First-principles data

| crystal | space group | theory | electronic density of states near the Fermi level (within about 0.2 eV) [states/eV per atom] |
|---|---|---|---|
| NiZnSn8 | C222 | DFT (LDA) | 0.493 |